Computed values

Q: What does GGA-PBE give for a two-dimensional crystal of Pt1 S4 Sn1 in C2/m (2 layers thick)?
A: The computed VBM–CBM gap is 1.33 eV.

Q: What does SevenNet-l3i5 (machine-learned potential) give for Cd5 S2 Se1 Te2 in R3m?
A: The lowest zone-center optical phonon frequency (negative if imaginary) is 22.01 1/cm.

Q: What does GGA-PBEsol give for the (1 0 0) surface plane of C3 Ge2 Si5 in C2 (thickness t = 7.6 Å) (remark: doubtful: the cells may differ in a second way, such as a distortion that only some of them made, so their differences needn't come from the stated change)?
A: The ionization energy is 4.39 eV.

Task: estimate the GGA-PBEsol result for neutral germanium on the carbon site in C1 Ge3 in R3m (supercell of 28 atoms, under germanium-rich conditions) (remark: doubtful: it includes the strain energy of another functional's geometry).
Answer: formation enthalpy -0.17 eV

Task: estimate the optB86b-vdW result for neutral lithium at an interstitial site in AgI (silver iodide) in I-4m2 (32-atom supercell at +3% (001) epitaxial strain) (remark: doubtful: the moment doesn't fit the electron count, so bands are partly filled on this k-mesh).
Answer: total magnetization of the cell 0.749 μ_B and maximum local spin moment 0.137 μ_B

Task: estimate the PBE+U+D3(BJ) result for Cu2O (copper(I) oxide) in Pn-3m.
Answer: computed direct gap Eg,dir 0.811 eV
Experiment gives it a band gap of 2.0 eV (bulk).

Task: estimate the HSE06@PBE result for a sulfur substitutional on selenium (next to 3 Mo) in Mo1 Se2 Te2 W1 in P3m1 (1 out of 8).
Answer: computed max. energy gap near EF 1.101 eV and computed energy separation between the highest filled and lowest empty states 1.101 eV

Task: estimate the LDA result for the (010) surface of Ta2O5 in Pmmn (19.7 Å film) (remark: doubtful: it includes the strain energy of another functional's geometry).
Answer: specific surface energy 1.00 J/m2

Task: estimate the revPBE+D3(BJ) result for Au2 Cu1 Sn3 in P-31m.
Answer: C33 177.1 GPa, C44 39.97 GPa and Poisson's ratio (Voigt–Reuss–Hill average) 0.353

Q: What does PET-OMat-S (machine-learned potential) give for Fe1 Ni1 Si2 in P21?
A: The mean atomic volume is 11.0 Å3/atom.

Q: What does GGA-PBEsol give for Co2ZrSi2 in I4/mmm?
A: The mean atomic volume is 13.1 Å3/atom.

Task: estimate the LDA result for a neutral yttrium-site vacancy in In3 N4 Y1 in Pm-3m (32-atom supercell).
Answer: density of states within about 0.4 eV of the Fermi energy 0.560 states/eV per atom